Simulation summary

crystal	symmetry	functional	W-5d N(EF) per eV per W atom	P-3p N(EF) per eV per P atom	O-2p N(EF) per eV per O atom
monoclinic W5O19P2	P2_1	r2SCAN+U	0.26	0.004	0.020